DFT results

According to HISS+SOC, the orthorhombic Cs1 F3 Sn1(010) surface [Pnma, #62] (4.5 Å film) has an EA of 0.83 eV. According to PBEsol+D3(BJ), a freestanding sheet of trigonal In1 Se3 Sn1 [P-31m, #162] (2 layers) has a theoretical energy band gap of 0.58 eV. According to r2SCAN, rhombohedral Ca2 Cu1 Pt3 [R-3m, #166] has a density of states within about 0.4 eV of the Fermi energy of 0.470 states/eV per atom. At the PET-OMAD-S (machine-learned potential) level, tetragonal Hf3 Pd1 Ru2 [P4/mmm, #123] shows a stiffness matrix element C44 of 67.56 GPa, a Hill-averaged Poisson ratio of 0.333, a polycrystalline longitudinal elastic wave velocity v_l of 4.387 km/s, a S-wave velocity of the polycrystalline material of 2.196 km/s and a θ_D from the mean sound velocity of 285.4 K. At the HSE06 level, the neutral Ru vacancy (Vac_Ru) in cubic Ru1 V7 [Im-3m, #229] (32-atom cell) shows a density of states within about 0.4 eV of the Fermi energy of 0.969 states/eV per atom. At the HSE06+D3 level, monoclinic H3 Nb1 Se6 Ta2 [Cm, #8] shows an atomic volume of 16.8 Å³/atom. At the r2SCAN level, the tetragonal Al6 Ta1(101) surface [I4/mmm, #139] (8.4 Å film) shows a density of states within about 0.2 eV of the Fermi energy of 0.545 states/eV per atom. According to HSE06, monoclinic Cd4 Se5 Te1 Zn2 [Cm, #8] has a lattice parameter a of 15.88 angstrom, a unit cell dimension b of 4.283 angstrom, a c of 10.23 angstrom, a theoretical density of 5.457 g/cm³, an average nearest-neighbor distance ⟨d_NN⟩ of 2.566 angstrom and a cell angle beta (conventional cell) of 105.4 °.